Within PBEsol+DMFT, a (11-20) slab of hexagonal NiCsBr3 in P63/mmc (7.4 Å slab) is found to have a long-time d-shell moment in the paramagnet (maximum over sites) of 1.882 μ_B and a largest instantaneous d-electron local moment of 1.914 μ_B.

tetragonal TlFe2S2 in I4/mmm was studied in PBEsol+DMFT, where its long-time d-shell moment in the paramagnet (maximum over sites) equals 0.193 μ_B and its largest instantaneous d-electron local moment equals 1.813 μ_B.

Within PBEsol+DMFT, neutral S on the Mn site (S_Mn) in tetragonal Mn2LaBaS5 in P4/mmm (36-atom supercell) (remark: not the ground state) is found to have a long-time d-shell moment in the paramagnet (maximum over sites) of 4.086 μ_B and a largest instantaneous d-electron local moment of 4.185 μ_B.

Within PBEsol+DMFT, neutral Pt on the vanadium site (Pt_V) in hexagonal Pt6FeV2 in P-62m (27-atom supercell) (remark: not the ground state) is found to have a long-time d-shell moment in the paramagnet (maximum over sites) of 2.427 μ_B and a largest instantaneous d-electron local moment of 2.727 μ_B.